Computed values

formula	symmetry	case	theory	remark	result
TiNiP	Pnma	interstitial N	DFT-r2SCAN	-	N binding energy (one added atom) -1.51 eV; relaxation volume of one N interstitial 9.4 Å³; change in total magnetization of the cell upon insertion of one N atom 0.00 μB
Ti4AlC3	P63/mmc	interstitial N	DFT-r2SCAN	-	N binding energy (one added atom) 1.49 eV; relaxation volume of one N interstitial 0.4 Å³; change in total magnetization of the cell upon insertion of one N atom 0.00 μB
Mg3Si2	No. 127	nitrogen interstitial	DFT-r2SCAN	sensitive to the k-mesh	N binding energy (one added atom) 0.95 eV
Gd3Y13O24	No. 1	nitrogen interstitial	DFT-r2SCAN	with one O atom pushed out of its site	N binding energy (one added atom) -3.67 eV; relaxation volume of one N interstitial 6.7 Å³
Ga2SiTe	No. 122	nitrogen interstitial	r2SCAN+rVV10	with the framework broken	N binding energy (one added atom) -1.02 eV
Hf2CN	R-3m	interstitial N	DFT-r2SCAN	-	N binding energy (one added atom) -2.57 eV; relaxation volume of one N interstitial 9.9 Å³; change in total magnetization of the cell upon insertion of one N atom 0.00 μB
ThUCu4Si4	No. 123	nitrogen interstitial	DFT-r2SCAN	-	N binding energy (one added atom) 0.32 eV; relaxation volume of one N interstitial 4.8 Å³; change in total magnetization of the cell upon insertion of one N atom 0.16 μB
zinc-blende InP	F-43m	interstitial N	r2SCAN+rVV10	-	N binding energy (one added atom) -2.39 eV; relaxation volume of one N interstitial 12.6 Å³; change in total magnetization of the cell upon insertion of one N atom 1 μB
Ni7Pt3	No. 25	nitrogen interstitial	DFT-r2SCAN	-	N binding energy (one added atom) -0.58 eV; relaxation volume of one N interstitial 6.0 Å³; change in total magnetization of the cell upon insertion of one N atom -2.16 μB
Hf2GeN	No. 194	nitrogen self-interstitial	DFT-r2SCAN	-	N binding energy (one added atom) 0.78 eV; relaxation volume of one N interstitial 6.0 Å³; change in total magnetization of the cell upon insertion of one N atom 0.00 μB
ordered FeGe0.5Si0.5	No. 123	nitrogen interstitial	DFT-r2SCAN	-	N binding energy (one added atom) -1.09 eV; relaxation volume of one N interstitial 13.3 Å³; change in total magnetization of the cell upon insertion of one N atom 3.52 μB
ZnMoN2	No. 186	nitrogen self-interstitial	DFT-r2SCAN	-	N binding energy (one added atom) -2.44 eV; relaxation volume of one N interstitial 9.9 Å³; change in total magnetization of the cell upon insertion of one N atom 0.00 μB